First-principles data

At the ωB97X-D3(BJ) level, gaseous [MgBr2]2 (name: magnesium dibromide dimer) shows a charge on each magnesium atom by Hirshfeld partitioning of 0.50 e, an algebraically smallest Hirshfeld charge of an individual bromine atom of -0.34 e and a max. Hirshfeld charge on one Br atom of -0.15 e.